Computed values

Formula  Case  Functional  Shortest H-Rh distance (adsorbate H, surface Rh) [Å]  d_H–H of the adsorbed species [Å]
adsorbed H2 on Rh(111) bearing 1.9 preadsorbed 1,1,1,5,5,5-hexafluoroacetylacetonate (hfac) groups per nm²  1.57 nm² cell, hfac: hexafluoroacetylacetonate  rev-vdW-DF2  1.69  0.92